{"compound": "amorphous InGaZnO4", "system": "In atom (bonded to 5 O; to 6 O without the defect; 2.17 Å from the defect) at an O vacancy holding one H (charge -1; as H on metal; the missing O was bonded to 3 In and 1 Ga; nearest metals In at 1.6 Å, In at 1.8 Å, In at 2.2 Å, Zn at 3.5 Å and Ga at 3.6 Å)", "method": "LAK on r²SCAN geometries", "remark": "such values missed their lab check, which had only other elements; a learned potential made the glass; metals trap two of the electrons, and in HSE06 such forms are almost never as stable as charge +1", "¹¹⁵In quadrupolar coupling constant C_Q [MHz]": -154}
{"compound": "amorphous indium zinc oxide with an atomic In:Zn ratio of 2:1", "system": "In atom (bonded to 6 O; 3.40 Å from the defect) at an O vacancy (charge +2; the missing O was bonded to 3 In; nearest metals In at 2.1 Å, In at 2.6 Å, In at 3.4 Å, In at 3.5 Å and In at 3.5 Å)", "method": "DFT (r2SCAN)", "remark": "such values missed their lab check, which had only other elements; a learned potential made the glass", "¹¹⁵In quadrupolar coupling constant C_Q [MHz]": -265, "quadrupole asymmetry parameter η": 0.27}
{"compound": "amorphous mixed oxide of indium, gallium and zinc in the atomic proportions 5:1:3", "system": "In atom (bonded to 5 O; 3.83 Å from the defect) at an O vacancy (charge 0; the missing O was bonded to 3 In and 1 Zn; nearest metals Zn at 1.6 Å, In at 2.0 Å, In at 2.2 Å, In at 2.4 Å and In at 3.6 Å)", "method": "DFT (r2SCAN)", "remark": "such values missed their lab check, which had only other elements; a learned potential made the glass; it may ionize in a larger cell", "¹¹⁵In quadrupolar coupling constant C_Q [MHz]": 184, "quadrupole asymmetry parameter η": 0.17}
{"compound": "amorphous mixed oxide of indium, gallium and zinc in the atomic proportions 5:1:6", "system": "In atom (with a share of the trapped electrons; neighbours O at 2.06, 2.25 and 2.33 Å; nearest metal In at 2.88 Å; 3.65 Å from the defect) at interstitial H (charge -1; as a hydroxyl; nearest metals Zn at 2.4 Å, Zn at 2.5 Å, In at 2.7 Å, Zn at 2.9 Å and Zn at 3.3 Å)", "method": "DFT (r2SCAN)", "remark": "such values missed their lab check, which had only other elements; a learned potential made the glass; it may ionize in a larger cell; metals trap two of the electrons, and in HSE06 such forms are almost never as stable as charge +1", "¹¹⁵In quadrupolar coupling constant C_Q [MHz]": -340, "quadrupole asymmetry parameter η": 0.31}
{"compound": "amorphous form of In₂O₃", "system": "In atom (bonded to 5 O; 2.69 Å from the defect) at interstitial H (charge +1; as a hydroxyl; nearest metals In at 2.5 Å, In at 2.5 Å, In at 2.7 Å, In at 2.8 Å and In at 2.9 Å)", "method": "HSE06 on r²SCAN geometries", "remark": "such values missed their lab check, which had only other elements; a learned potential made the glass; the sign means little, as η is near 1", "¹¹⁵In quadrupolar coupling constant C_Q [MHz]": 135}
{"compound": "amorphous indium zinc oxide with an atomic In:Zn ratio of 1:5", "system": "In atom (bonded to 4 O and 1 H; to 5 O without the defect; 1.94 Å from the defect) at an O vacancy holding two H (charge 0; as two H on metals; the missing O was bonded to 1 In and 3 Zn; nearest metals Zn at 2.0 Å, Zn at 2.1 Å, In at 2.4 Å, Zn at 2.6 Å and Zn at 2.6 Å)", "method": "LAK on r²SCAN geometries", "remark": "such values missed their lab check, which had only other elements; a learned potential made the glass", "¹¹⁵In quadrupolar coupling constant C_Q [MHz]": 173}
{"compound": "amorphous mixed oxide of indium, gallium and zinc in the atomic proportions 3:2:1", "system": "In atom (bonded to 5 O at 2.07 to 2.18 Å) (the higher in coupling of 2 such), defect-free, quenched sample 1", "method": "LAK on r²SCAN geometries", "remark": "such values missed their lab check, which had only other elements; a learned potential made the glass", "¹¹⁵In quadrupolar coupling constant C_Q [MHz]": 319}
{"compound": "amorphous mixed oxide of indium, gallium and zinc in the atomic proportions 1:1:2", "system": "In atom (bonded to 5 O; 3.93 Å from the defect) at an O vacancy (charge 0; the missing O was bonded to 1 In, 1 Ga and 2 Zn; nearest metals Zn at 1.8 Å, Ga at 2.1 Å, In at 2.5 Å, Zn at 2.6 Å and Zn at 2.9 Å)", "method": "LAK on r²SCAN geometries", "remark": "such values missed their lab check, which had only other elements; a learned potential made the glass", "¹¹⁵In quadrupolar coupling constant C_Q [MHz]": -248}
{"compound": "amorphous indium zinc oxide with an atomic In:Zn ratio of 1:3", "system": "In atom (bonded to 6 O; 3.86 Å from the defect) at interstitial H (charge -1; as a hydroxyl; nearest metals Zn at 2.3 Å, Zn at 2.3 Å, Zn at 2.4 Å, Zn at 2.5 Å and Zn at 2.7 Å)", "method": "HSE06 on r²SCAN geometries", "remark": "such values missed their lab check, which had only other elements; a learned potential made the glass; it may ionize in a larger cell; metals trap two of the electrons, and in HSE06 such forms are almost never as stable as charge +1; includes a lasting rearrangement of the glass", "¹¹⁵In quadrupolar coupling constant C_Q [MHz]": 65}
{"compound": "amorphous mixed oxide of indium, gallium and zinc in the atomic proportions 4:1:1", "system": "In atom (bonded to 5 O at 2.05 to 2.31 Å), defect-free, quenched sample 2", "method": "r²SCAN with semicore states", "remark": "such values missed their lab check, which had only other elements; a learned potential made the glass", "¹¹⁵In quadrupolar coupling constant C_Q [MHz]": -186}
{"compound": "amorphous indium zinc oxide with an atomic In:Zn ratio of 1:1", "system": "In atom (bonded to 6 O; 2.67 Å from the defect) at interstitial H (charge -1; as a hydroxyl; nearest metals In at 2.3 Å, In at 2.7 Å, Zn at 2.8 Å, In at 2.8 Å and Zn at 3.0 Å)", "method": "HSE06 on r²SCAN geometries", "remark": "such values missed their lab check, which had only other elements; a learned potential made the glass; it may ionize in a larger cell; metals trap two of the electrons, and in HSE06 such forms are almost never as stable as charge +1; includes a lasting rearrangement of the glass", "¹¹⁵In quadrupolar coupling constant C_Q [MHz]": -114}
{"compound": "amorphous indium gallium oxide with an atomic In:Ga ratio of 3:1", "system": "In atom (bonded to 5 O; to 6 O without the defect; 2.32 Å from the defect) at an O vacancy (charge +2; the missing O was bonded to 3 In and 1 Ga; nearest metals In at 2.2 Å, Ga at 2.3 Å, In at 2.3 Å, In at 2.8 Å and Ga at 3.1 Å)", "method": "HSE06 on r²SCAN geometries", "remark": "such values missed their lab check, which had only other elements; a learned potential made the glass; the sign means little, as η is near 1", "¹¹⁵In quadrupolar coupling constant C_Q [MHz]": 364}
{"compound": "amorphous mixed oxide of indium, gallium and zinc in the atomic proportions 3:1:2", "system": "In atom (bonded to 5 O; to 6 O without the defect; 2.63 Å from the defect) at an O vacancy (charge 0; the missing O was bonded to 1 In, 1 Ga and 2 Zn; nearest metals Ga at 1.7 Å, Zn at 1.8 Å, Zn at 1.9 Å, In at 2.6 Å and Ga at 3.3 Å)", "method": "DFT (r2SCAN)", "remark": "such values missed their lab check, which had only other elements; a learned potential made the glass", "¹¹⁵In quadrupolar coupling constant C_Q [MHz]": 214, "quadrupole asymmetry parameter η": 0.21}
{"compound": "amorphous In-Ga-Zn oxide (In:Ga:Zn = 2:1:2)", "system": "In atom (bonded to 5 O; 3.66 Å from the defect) at an O vacancy (charge 0; the missing O was bonded to 1 In, 1 Ga and 1 Zn; nearest metals Ga at 1.6 Å, Zn at 1.6 Å, In at 2.0 Å, In at 3.5 Å and Ga at 3.6 Å)", "method": "DFT (r2SCAN)", "remark": "such values missed their lab check, which had only other elements; a learned potential made the glass", "¹¹⁵In quadrupolar coupling constant C_Q [MHz]": -216, "quadrupole asymmetry parameter η": 0.89}
{"compound": "amorphous mixed oxide of indium, gallium and zinc in the atomic proportions 1:3:2", "system": "In atom (bonded to 6 O; 2.32 Å from the defect) at an O vacancy (charge +2; the missing O was bonded to 1 In and 3 Ga; nearest metals Ga at 2.2 Å, In at 2.3 Å, Ga at 2.5 Å, Ga at 2.6 Å and Ga at 3.0 Å)", "method": "HSE06 on r²SCAN geometries", "remark": "such values missed their lab check, which had only other elements; a learned potential made the glass", "¹¹⁵In quadrupolar coupling constant C_Q [MHz]": -82}
{"compound": "amorphous In-Ga-Zn oxide (In:Ga:Zn = 4:2:3)", "system": "In atom (bonded to 6 O; 3.86 Å from the defect) at an O vacancy holding one H (charge +1; as H on metal; the missing O was bonded to 1 In, 1 Ga and 2 Zn; nearest metals Zn at 1.8 Å, Zn at 2.1 Å, In at 2.5 Å, Ga at 2.9 Å and Zn at 3.4 Å)", "method": "LAK on r²SCAN geometries", "remark": "such values missed their lab check, which had only other elements; a learned potential made the glass", "¹¹⁵In quadrupolar coupling constant C_Q [MHz]": -187}
{"compound": "amorphous In-Ga oxide (In:Ga = 1:5)", "system": "In atom (bonded to 5 O; to 6 O without the defect; 3.16 Å from the defect) at an O vacancy holding two H (charge +2; as one H on metal and a hydroxyl; the missing O was bonded to 1 In and 3 Ga; nearest metals Ga at 1.9 Å, Ga at 2.2 Å, Ga at 2.3 Å, In at 2.5 Å and Ga at 3.6 Å)", "method": "HSE06 on r²SCAN geometries", "remark": "such values missed their lab check, which had only other elements; a learned potential made the glass", "¹¹⁵In quadrupolar coupling constant C_Q [MHz]": 330}
{"compound": "amorphous mixed oxide of indium, gallium and zinc in the atomic proportions 2:1:1", "system": "In atom (bonded to 6 O; 3.43 Å from the defect) at an O vacancy holding two H (charge 0; as two H on metals; the missing O was bonded to 1 In, 1 Ga and 2 Zn; nearest metals In at 1.9 Å, Ga at 2.0 Å, Zn at 2.1 Å, Zn at 2.2 Å and Zn at 3.6 Å)", "method": "HSE06 on r²SCAN geometries", "remark": "such values missed their lab check, which had only other elements; a learned potential made the glass", "¹¹⁵In quadrupolar coupling constant C_Q [MHz]": -150}
{"compound": "amorphous mixed oxide of indium, gallium and zinc in the atomic proportions 2:3:1", "system": "In atom (bonded to 6 O; 3.37 Å from the defect) at interstitial H (charge -1; as a hydroxyl; nearest metals Ga at 2.5 Å, Ga at 2.7 Å, In at 2.8 Å, In at 3.0 Å and Ga at 3.2 Å)", "method": "DFT (r2SCAN)", "remark": "such values missed their lab check, which had only other elements; a learned potential made the glass; it may ionize in a larger cell; metals trap two of the electrons, and in HSE06 such forms are almost never as stable as charge +1", "¹¹⁵In quadrupolar coupling constant C_Q [MHz]": -229, "quadrupole asymmetry parameter η": 0.21}
{"compound": "amorphous mixed oxide of indium, gallium and zinc in the atomic proportions 2:2:1", "system": "In atom (with a share of the trapped electrons; neighbours O at 2.10, 2.33, 2.44 and 2.46 Å; nearest metal Zn at 2.66 Å; 3.22 Å from the defect) at interstitial H (charge -1; as a hydroxyl; nearest metals In at 2.5 Å, Zn at 2.5 Å, In at 2.9 Å, Zn at 3.0 Å and In at 3.2 Å)", "method": "LAK on r²SCAN geometries", "remark": "such values missed their lab check, which had only other elements; a learned potential made the glass; metals trap two of the electrons, and in HSE06 such forms are almost never as stable as charge +1; includes a lasting rearrangement of the glass", "¹¹⁵In quadrupolar coupling constant C_Q [MHz]": -363, "quadrupole asymmetry parameter η": 0.73}
{"compound": "amorphous In-Ga oxide (In:Ga = 1:2)", "system": "In atom (bonded to 5 O at 2.09 to 2.18 Å), defect-free, quenched sample 1", "method": "r²SCAN with semicore states", "remark": "such values missed their lab check, which had only other elements; a learned potential made the glass", "¹¹⁵In quadrupolar coupling constant C_Q [MHz]": 221}
{"compound": "amorphous indium zinc oxide with an atomic In:Zn ratio of 5:1", "system": "In atom (bonded to 5 O; 3.08 Å from the defect) at an O vacancy (charge 0; the missing O was bonded to 3 In; nearest metals In at 1.9 Å, In at 2.5 Å, In at 2.5 Å, In at 3.1 Å and In at 3.3 Å)", "method": "HSE06 on r²SCAN geometries", "remark": "such values missed their lab check, which had only other elements; a learned potential made the glass; it may ionize in a larger cell", "¹¹⁵In quadrupolar coupling constant C_Q [MHz]": 221}
{"compound": "amorphous mixed oxide of indium, gallium and zinc in the atomic proportions 1:4:1", "system": "In atom (bonded to 6 O; 3.69 Å from the defect) at interstitial H (charge +1; as a hydroxyl; nearest metals Ga at 2.5 Å, Ga at 2.5 Å, Ga at 2.7 Å, Ga at 2.7 Å and Ga at 2.8 Å)", "method": "HSE06 on r²SCAN geometries", "remark": "such values missed their lab check, which had only other elements; a learned potential made the glass", "¹¹⁵In quadrupolar coupling constant C_Q [MHz]": 251}
{"compound": "amorphous In-Ga oxide (In:Ga = 2:1)", "system": "In atom (bonded to 6 O; 2.58 Å from the defect) at interstitial H (charge -1; as a hydroxyl; nearest metals In at 2.4 Å, In at 2.6 Å, In at 2.7 Å, In at 2.8 Å and Ga at 3.1 Å)", "method": "LAK on r²SCAN geometries", "remark": "such values missed their lab check, which had only other elements; a learned potential made the glass; metals trap two of the electrons, and in HSE06 such forms are almost never as stable as charge +1", "¹¹⁵In quadrupolar coupling constant C_Q [MHz]": 232}